Computed values

With r2SCAN, we obtain for Ir on Ga's site in InGaZnO4 in P2/m (with its cations ordered, net spin 0 μB at charge +2 and 1 μB at charge +1) (remark: a lower electronic state was found; from an extrapolated curve; such barriers missed their lab check, and real ones can be far lower) a classical electron-capture energy barrier from the crossing of the configuration-coordinate curves, initial charge +2 of 0.01 eV.
Calculations on inward diffusion of B at the Al/Ni-terminated NiAl(110) surface (1.4 B atoms/nm², from its most stable site up to 2.15 Å deep to that 2.15 to 4.3 Å deep) with BEEF-vdW on rescaled rev-vdW-DF2 geometries (remark: not checked against measurements) yield an overall activation energy (no ZPE) of 0.94 eV.
With rev-vdW-DF2, we obtain for the reaction SiH2F* → SiH2* + F* on Si-terminated MnP-type RhSi(011) (axes b < a < c) (remark: not checked against measurements) a surface reaction energy ΔE, each adsorbate in its own cell of -0.22 eV.
Calculations on an adlayer of BH on Co(0001) (0.85 nm² cell) with r2SCAN+rVV10//rev-vdW-DF2 (remark: not checked against measurements; its magnetic state may differ from rev-vdW-DF2's) yield an average formation energy per adsorbate at a coverage of 7.1 nm⁻², relative to gas-phase BH3 and H2 of -1.47 eV, an average formation energy per adsorbate at a coverage of 11.8 nm⁻², relative to gas-phase BH3 and H2 of -1.34 eV, an average formation energy per adsorbate at a coverage of 14.1 nm⁻², relative to gas-phase BH3 and H2 of -1.35 eV, an average formation energy per adsorbate at a coverage of 18.8 nm⁻², relative to gas-phase BH3 and H2 of -1.20 eV, an average formation energy per adsorbate at a coverage of 21.2 nm⁻², relative to gas-phase BH3 and H2 of -1.15 eV and an average formation energy per adsorbate at a coverage of 23.5 nm⁻², relative to gas-phase BH3 and H2 of -1.12 eV.
Calculations on tungsten substituting for zirconium in monoclinic zirconium oxide (net magnetization 0 μB (q = +2), 1 μB (q = +1)) with HSE06 yield a configuration coordinate displacement ΔQ for the +2/+1 transition of 1.42 amu^½ Å and a ΔR_max between charge states +2 and +1 of 0.13 Å.
With r2SCAN, we obtain for interstitial zinc in ferroelectric lithium metatantalate in R3c, rhombohedral (remark: the guest may have taken a host atom's site) a distance between Zn and its nearest neighbor O in the +2 charge state of 1.98 Å.
Calculations on an O atom (bonded to 3 In; to 4 In without the defect; 2.96 Å from the defect) at an O vacancy (charge 0; the missing O was bonded to 1 In and 3 Zn; nearest metals In at 1.2 Å, Zn at 2.0 Å, Zn at 2.4 Å, Zn at 2.8 Å and Zn at 3.3 Å) in amorphous mixed oxide of indium, gallium and zinc in the atomic proportions 3:1:1 with LAK on r2SCAN geometries (remark: such values missed their lab check; a learned potential made the glass) yield a ¹⁷O quadrupolar coupling constant C_Q of -2.88 MHz.
Calculations on a zirconium self-interstitial in zirconium trialuminide in Pm-3m, cubic (lowest-energy non-dumbbell interstitial found, in an open site) with r2SCAN + dilute-defect thermodynamics with r2SCAN vibrations (remark: not checked against measurements) yield a lg cd at thermal equilibrium, 400 °C, stoichiometric material, cd per lattice site of -24.4, a log10 of the equilibrium defect concentration per lattice site at 400 °C with 0.2 at.% excess Al of -27.4 and a log10 of the equilibrium defect concentration per lattice site at 400 °C with 0.2 at.% excess Zr of -21.1.
With r2SCAN, we obtain for Ru in P63/mmc (in uniaxial strain normal to (0001), lateral lattice held) (remark: past the first instability in r2SCAN) a d(Ru–Ru) (most elongated Ru–Ru bond, tensile strain ε = 9%) of 2.798 Å, a d(Ru–Ru) (most elongated Ru–Ru bond, tensile strain ε = 12%) of 2.851 Å, a d(Ru–Ru) (most elongated Ru–Ru bond, tensile strain ε = 15%) of 2.905 Å, a d(Ru–Ru) (most elongated Ru–Ru bond, tensile strain ε = 18%) of 2.959 Å, a d(Ru–Ru) (most elongated Ru–Ru bond, tensile strain ε = 21%) of 3.013 Å and a d(Ru–Ru) (most elongated Ru–Ru bond, tensile strain ε = 24%) of 3.068 Å.
Calculations on gaseous CH2FCF2⁺ (singlet, cation of: 1,1,2-trifluoroethyl radical) with ωB97X-D3(BJ) yield a min. signed Hirshfeld charge on one F atom of -0.03 e, a most positive F net atomic charge by Hirshfeld partitioning of 0.13 e, a Hirshfeld partial charge on the carbon bearing no hydrogen of 0.42 e and a sum of Hirshfeld atomic charges in the CH2 group of 0.35 e.
With LAK on r2SCAN geometries, we obtain for an O atom (bonded to 3 In and 1 Zn; 3.34 Å from the defect) at interstitial H (charge +1; as a hydroxyl; nearest metals In at 2.5 Å, In at 2.6 Å, In at 2.8 Å, Ga at 3.1 Å and In at 3.1 Å) in amorphous In-Ga-Zn oxide (In:Ga:Zn = 4:1:1) (remark: such values missed their lab check; a learned potential made the glass) a ¹⁷O quadrupolar coupling constant C_Q of 2.74 MHz.
Calculations on a surface Co atom (bonded to 7 Si, and to Zr of the adsorbate; 0.6 Å below the adsorbate-free surface's top heavy atom; one of 3 alike) beside intact adsorbed Zr(NMe2)4 on clean CoSi2(111) surface with Si–Co–Si trilayer termination (surface coverage 0.91 nm⁻²) with r2SCAN on r2SCAN+rVV10 geometries yield a ground-state q_Bader(Co) of -1.16 e and a Bader charge of Co with the core hole (hole charge included) of -0.87 e.